{"compound": "rhombohedral BiSb3Te6", "space_group": "R-3m, #166", "method": "Meep, on r2SCAN+rVV10 with the gap of HSE06", "extinction ratio of the wire-grid polariser at a wavelength of 193 nm [dB]": 10.1, "wire-grid polarizer transmittance at 193 nm [%]": 23}
{"compound": "monoclinic ZnSn2Br6", "space_group": "Cm, #8", "method": "Meep, on r2SCAN with the gap of HSE06", "extinction ratio of the wire-grid polariser at a wavelength of 193 nm [dB]": 21.2, "wire-grid polarizer transmittance at 193 nm [%]": 27}
{"compound": "monoclinic aluminium niobate", "space_group": "C2/m, #12", "system": "gap: HSE06, wavelength: 193, period: 100, width: 30, height: 150", "method": "an index that was given by hand", "remark": "with an index that was given by hand", "extinction ratio of the wire-grid polariser at a wavelength of 193 nm [dB]": 62.9, "wire-grid polarizer transmittance at 193 nm [%]": 28, "Re(ñ) of the film at 193 nm": 2.21, "imaginary part of the film's refractive index at 193 nm": 1.18}
{"compound": "Ti3Ta2V4WO20", "space_group": "Cm", "method": "Meep, on r2SCAN+U with the gap of HSE06", "extinction ratio of the wire-grid polariser at a wavelength of 193 nm [dB]": 37.2, "wire-grid polarizer transmittance at 193 nm [%]": 25}
{"compound": "zinc-blende MnSe", "space_group": "F-43m", "method": "Meep, on r2SCAN+rVV10 with the gap of HSE06", "extinction ratio of the wire-grid polariser at a wavelength of 193 nm [dB]": 31.4, "wire-grid polarizer transmittance at 193 nm [%]": 30}
{"compound": "monoclinic BaCa4Ge2N6", "space_group": "C2/m, #12", "method": "Meep, on r2SCAN with the gap of HSE06", "extinction ratio of the wire-grid polariser at a wavelength of 193 nm [dB]": 41.9, "wire-grid polarizer transmittance at 193 nm [%]": 26}
{"compound": "tetragonal La2Pd11Ga3Th4O10", "space_group": "I4/mmm, #139", "method": "Meep, on r2SCAN", "extinction ratio of the wire-grid polariser at a wavelength of 193 nm [dB]": 44.5, "wire-grid polarizer transmittance at 193 nm [%]": 28}
{"compound": "orthorhombic BiCdO2Cl", "space_group": "Pnma, #62", "method": "Meep, on r2SCAN with the gap of HSE06", "extinction ratio of the wire-grid polariser at a wavelength of 193 nm [dB]": 29.8, "wire-grid polarizer transmittance at 193 nm [%]": 31}
{"compound": "Cs4PrDy2BiSeS7", "space_group": "P3m1", "method": "Meep, on r2SCAN with the gap of HSE06", "extinction ratio of the wire-grid polariser at a wavelength of 193 nm [dB]": 42.5, "wire-grid polarizer transmittance at 193 nm [%]": 27}
{"compound": "triclinic NiGaO3", "space_group": "P-1, #2", "method": "Meep, on r2SCAN+U with the gap of HSE06", "extinction ratio of the wire-grid polariser at a wavelength of 193 nm [dB]": 14.3, "wire-grid polarizer transmittance at 193 nm [%]": 30}
{"compound": "trigonal Co2AlSi2", "space_group": "P-3m1, #164", "system": "gap: HSE06, wavelength: 193, period: 100, width: 30, height: 150", "method": "Meep, on r2SCAN", "extinction ratio of the wire-grid polariser at a wavelength of 193 nm [dB]": 27.2, "wire-grid polarizer transmittance at 193 nm [%]": 34}
{"compound": "tetragonal Na3PS4", "space_group": "P-421c", "method": "Meep, on r2SCAN+rVV10 with the gap of HSE06", "extinction ratio of the wire-grid polariser at a wavelength of 193 nm [dB]": 36.1, "wire-grid polarizer transmittance at 193 nm [%]": 23}
{"compound": "orthorhombic In2GaN3", "space_group": "Cmc21, #36", "method": "Meep, on r2SCAN+rVV10 with the gap of HSE06", "extinction ratio of the wire-grid polariser at a wavelength of 193 nm [dB]": 38.6, "wire-grid polarizer transmittance at 193 nm [%]": 25}
{"compound": "triclinic Cu2ZnTi2Ta2O12", "space_group": "P1, #1", "method": "Meep, on r2SCAN+U with the gap of HSE06", "extinction ratio of the wire-grid polariser at a wavelength of 193 nm [dB]": 36.0, "wire-grid polarizer transmittance at 193 nm [%]": 24}
{"compound": "triclinic Pd5Au2O8", "space_group": "P-1, #2", "method": "Meep, on r2SCAN with the gap of HSE06", "extinction ratio of the wire-grid polariser at a wavelength of 193 nm [dB]": 35.9, "wire-grid polarizer transmittance at 193 nm [%]": 25}
{"compound": "orthorhombic GaAlN2", "space_group": "Pna21, #33", "method": "Meep, on r2SCAN with the gap of HSE06", "extinction ratio of the wire-grid polariser at a wavelength of 193 nm [dB]": 8.7, "wire-grid polarizer transmittance at 193 nm [%]": 46}
{"compound": "trigonal Nb4C3Cl2", "space_group": "P-3m1, #164", "method": "Meep, on r2SCAN+D4", "extinction ratio of the wire-grid polariser at a wavelength of 193 nm [dB]": 29.9, "wire-grid polarizer transmittance at 193 nm [%]": 27}
{"compound": "mullite-type Bi2Ga2Al2O9", "system": "gap: HSE06, wavelength: 193, period: 100, width: 30, height: 150", "method": "Meep, on r2SCAN with the gap of HSE06", "extinction ratio of the wire-grid polariser at a wavelength of 193 nm [dB]": 30.9, "wire-grid polarizer transmittance at 193 nm [%]": 25}
{"compound": "tetragonal zircon BiVO4", "space_group": "I41/amd", "method": "Meep, on r2SCAN+U with the gap of HSE06", "extinction ratio of the wire-grid polariser at a wavelength of 193 nm [dB]": 39.5, "wire-grid polarizer transmittance at 193 nm [%]": 18}
{"compound": "cubic La3Pd6Ga2", "space_group": "Im-3m, #229", "method": "Meep, on r2SCAN", "extinction ratio of the wire-grid polariser at a wavelength of 193 nm [dB]": 11.4, "wire-grid polarizer transmittance at 193 nm [%]": 24}
{"compound": "trigonal LiSr4Mg7ON7", "space_group": "P3m1, #156", "method": "Meep, on r2SCAN with the gap of HSE06", "extinction ratio of the wire-grid polariser at a wavelength of 193 nm [dB]": 43.1, "wire-grid polarizer transmittance at 193 nm [%]": 28}
{"compound": "Ga2Al3SeI9", "space_group": "P1", "method": "Meep, on r2SCAN with the gap of HSE06", "extinction ratio of the wire-grid polariser at a wavelength of 193 nm [dB]": 41.7, "wire-grid polarizer transmittance at 193 nm [%]": 27}
{"compound": "Ba5Nb4O15", "space_group": "P-3m1", "method": "Meep, on r2SCAN with the gap of HSE06", "extinction ratio of the wire-grid polariser at a wavelength of 193 nm [dB]": 37.6, "wire-grid polarizer transmittance at 193 nm [%]": 21}
{"compound": "indium(III) antimonide", "method": "Meep, on r2SCAN+rVV10 with the gap of HSE06", "extinction ratio of the wire-grid polariser at a wavelength of 193 nm [dB]": 10.6, "wire-grid polarizer transmittance at 193 nm [%]": 29}
{"compound": "columbite-type nickel(II) metavanadate", "method": "Meep, on r2SCAN+U with the gap of HSE06", "extinction ratio of the wire-grid polariser at a wavelength of 193 nm [dB]": 30.2, "wire-grid polarizer transmittance at 193 nm [%]": 28}
{"compound": "BaLaTi2O5N", "space_group": "Pmc21", "method": "Meep, on r2SCAN with the gap of HSE06", "extinction ratio of the wire-grid polariser at a wavelength of 193 nm [dB]": 33.3, "wire-grid polarizer transmittance at 193 nm [%]": 28}
{"compound": "orthorhombic ZnIn2SnN4", "space_group": "Pmn21, #31", "method": "Meep, on r2SCAN+rVV10 with the gap of HSE06", "extinction ratio of the wire-grid polariser at a wavelength of 193 nm [dB]": 46.5, "wire-grid polarizer transmittance at 193 nm [%]": 28}
{"compound": "tetragonal Ba3ReN4H", "space_group": "I4/mcm, #140", "system": "gap: HSE06, wavelength: 193, period: 100, width: 30, height: 150", "method": "an index that was given by hand", "remark": "with an index that was given by hand", "extinction ratio of the wire-grid polariser at a wavelength of 193 nm [dB]": 56.4, "wire-grid polarizer transmittance at 193 nm [%]": 28, "Re(ñ) of the film at 193 nm": 2.21, "imaginary part of the film's refractive index at 193 nm": 1.19}
{"compound": "tetragonal Sc2WO6", "space_group": "P42/mnm, #136", "method": "Meep, on r2SCAN+U with the gap of HSE06", "extinction ratio of the wire-grid polariser at a wavelength of 193 nm [dB]": 26.1, "wire-grid polarizer transmittance at 193 nm [%]": 29}
{"compound": "monoclinic CoRuSi2", "space_group": "P21, #4", "system": "gap: HSE06, wavelength: 193, period: 100, width: 30, height: 150", "method": "Meep, on r2SCAN with the gap of HSE06", "extinction ratio of the wire-grid polariser at a wavelength of 193 nm [dB]": 29.1, "wire-grid polarizer transmittance at 193 nm [%]": 29}
{"compound": "trigonal SiSeS", "space_group": "P3221, #154", "method": "Meep, on r2SCAN with the gap of HSE06", "extinction ratio of the wire-grid polariser at a wavelength of 193 nm [dB]": 42.9, "wire-grid polarizer transmittance at 193 nm [%]": 27}
{"compound": "orthorhombic Hf3CN", "space_group": "Fddd, #70", "method": "Meep, on r2SCAN", "extinction ratio of the wire-grid polariser at a wavelength of 193 nm [dB]": 33.7, "wire-grid polarizer transmittance at 193 nm [%]": 26}